Computed values

Sn<sub>2</sub>Ge<sub>5</sub>Si in P3m1, No. 156, shear strain of +2.25% between the [11-20] and [1-100] directions / DFT (PBEsol) / strain energy: 1.387 meV/atom / shear component of the stress tensor: 0.847 GPa
rubidium-intercalated graphite (RbC<sub>8</sub>), [010] axis strained uniaxially by -0.75% / DFT (PBE) / strain energy: 1.328 meV/atom / uniaxial stress (+ tensile, − compressive): -4.192 GPa
MgCdZn2S4 in P3m1, -1.5% uniaxial strain along [0001] / MACE-MPA-0 (machine-learned potential) / strain energy: 1.406 meV/atom / uniaxial stress (+ tensile, − compressive): -1.325 GPa
Pd<sub>2</sub>PtCo<sub>3</sub>O<sub>6</sub> in C2/m, No. 12, (010) in-plane biaxial strain of +1.5%, no out-of-plane cell relaxation / PET-OMAD-S (machine-learned potential) / strain energy: 8.496 meV/atom / mean in-plane normal stress in the tension-positive convention: 8.651 GPa
HgZnSnS<sub>4</sub> in I-4, No. 82, [110] axis strained uniaxially by -3% / PET-OMat-S (machine-learned potential) / strain energy: 2.883 meV/atom / uniaxial stress (+ tensile, − compressive): -1.221 GPa
Sr<sub>2</sub>ZrSnO<sub>6</sub> in I4/m, No. 87, biaxial ε<sub>∥</sub> = -2%, (110) plane / PET-OMat-S (machine-learned potential) / strain energy: 11.80 meV/atom / mean in-plane normal stress in the tension-positive convention: -6.952 GPa
Sb10Te3 in R-3m, +3% biaxial strain in the (0001) plane, other dimensions held / PET-OMat-S (machine-learned potential) / strain energy: 14.87 meV/atom / mean in-plane normal stress in the tension-positive convention: 2.294 GPa
Na<sub>2</sub>TaNbO<sub>6</sub> in P4/mmm, No. 123, [100] axis strained uniaxially by -4.5% / PET-OMat-S (machine-learned potential) / strain energy: 37.38 meV/atom / uniaxial stress (+ tensile, − compressive): -22.31 GPa
Au<sub>4</sub>InBi in R3, No. 146, [0001] axis strained uniaxially by -1.5% / DFT (PBEsol) (remark: doubtful) / strain energy: 0.727 meV/atom
AlMoCo<sub>6</sub> in P-6m2, No. 187, (11-20) in-plane biaxial strain of +1.6%, no out-of-plane cell relaxation / SevenNet-l3i5 (machine-learned potential) / strain energy: 8.116 meV/atom / mean in-plane normal stress in the tension-positive convention: 6.830 GPa
SnGeO<sub>4</sub> in Pmn2<sub>1</sub>, No. 31, [100] axis strained uniaxially by +1.5% / MACE-MPA-0+D3(BJ) (machine-learned potential) / strain energy: 2.070 meV/atom / uniaxial stress (+ tensile, − compressive): 4.076 GPa
NaLaTi<sub>2</sub>O<sub>6</sub> in P4/mmm, No. 123, [110] axis strained uniaxially by -0.8% / PET-OMAD-S+D3(BJ) (machine-learned potential) / strain energy: 0.573 meV/atom / uniaxial stress (+ tensile, − compressive): -2.051 GPa
MoCrSb4 in P2, -1% biaxial strain in the (010) plane / PET-OMat-S (machine-learned potential) / strain energy: 2.228 meV/atom / mean in-plane normal stress in the tension-positive convention: -1.658 GPa
PdCo in P-3m1, -3% biaxial strain in the (0001) plane / MEAM (force field) (remark: not the ground state) / strain energy: 29.79 meV/atom / mean in-plane normal stress in the tension-positive convention: -13.30 GPa
ZnBi<sub>2</sub>O<sub>6</sub> in Pmn2<sub>1</sub>, No. 31, [010] axis strained uniaxially by +2.4% / MACE-MPA-0 (machine-learned potential) (remark: doubtful) / strain energy: 0.218 meV/atom / uniaxial stress (+ tensile, − compressive): -0.705 GPa
WMoS<sub>2</sub>Se<sub>2</sub> in P3m1, No. 156, biaxial ε<sub>∥</sub> = +4.5%, (0001) plane / GFN1-xTB (tight binding) / strain energy: 41.21 meV/atom / mean in-plane normal stress in the tension-positive convention: 7.523 GPa